Calculations on Ba2SrAg (No. 123) with PET-MAD-S 1.6 (machine-learned potential) yield an enthalpy of formation of -0.12 eV atom⁻¹.
With rev-vdW-DF2, we obtain for Cd5ZnSe2S2Te2 (Cm) an average volume per atom of 29.4 Å^3/atom.
Calculations on CaMg2Te3 (Cmcm) with PET-OMAD-S (machine-learned potential) (remark: doubtful: the cell and its end members may not have kept one structure) yield a mixing energy relative to MgTe and CaTe in the P63mc structure of 45.65 meV atom⁻¹.
Calculations on BaSc2S2Se2 (No. 66) with AM05 yield a hole effective mass mh* harmonically averaged over directions of 1.522 m0.
Calculations on SrAgO2 (No. 123) (+0.8% uniaxial strain along [001]) with HISS (remark: without LO-TO splitting) yield a top zone-centre optical mode of 577 cm-1.
Calculations on MAX-phase Mo2GaC (+2% biaxial strain in the (0001) plane) with HSE06 (remark: without LO-TO splitting) yield a top zone-centre optical mode of 609 cm-1.
Calculations on Zr2TiCu (P4/mmm) with GGA-PBEsol yield an orientation-averaged ρλ product of 13.61 10⁻¹⁶ Ω m², a ρλ figure of merit for basal-plane transport of 11.35 10⁻¹⁶ Ω m², a product of resistivity and electron mean free path along the c direction of 22.67 10⁻¹⁶ Ω m², a Voigt-Reuss-Hill Poisson ratio ν_VRH of 0.324, a longitudinal wave velocity of the polycrystalline aggregate of 5.164 km s⁻¹ and a speed of sound (shear waves, polycrystal) of 2.634 km s⁻¹.
With r2SCAN+rVV10+SOC, we obtain for Cs2WO2S2 (No. 15) (-2.25% biaxial strain in the (001) plane) an average volume per atom of 26.8 Å^3/atom.
With r²SCAN, we obtain for MnZn3Se4 (No. 111) an enthalpy of formation of -0.86 eV atom⁻¹.
Calculations on TiAl2 (P6/mmm) with HSE06 yield a lowest optical phonon frequency at Γ (imaginary shown as negative) of 106.6 cm-1.
With LDA+SOC, we obtain for NaLi2Sb (No. 160) (remark: doubtful) a hole effective mass mh* harmonically averaged over directions of 0.187 m0.
Calculations on SrScAgS3 (No. 63) with HSE06 yield a conduction-band effective mass of 0.73 m0.
Calculations on normal spinel magnesium orthotitanate with GGA-PBEsol yield a lowest optical phonon frequency at Γ (imaginary shown as negative) of 197.0 cm-1, an average κL at room temperature of 25.94 W m-1 K-1 and a direction-averaged lattice contribution to the thermal conductivity at room temperature with every element isotopically pure of 26.50 W m-1 K-1.
With MACE-MPA-0 (machine-learned potential), we obtain for Ba2CdAs2 (No. 36) a highest Γ-point phonon frequency of the simulation cell of 150.2 cm-1.
With MS0, we obtain for ScGa2 (P6/mmm) a density of states N(E) averaged over approximately EF ± 0.2 eV of 0.369 states/eV per atom and an average Fermi velocity of 6.328 10⁵ m/s.
With GGA-PBEsol, we obtain for CaLaPd2As2 (No. 164) an enthalpy of formation of -1.13 eV atom⁻¹.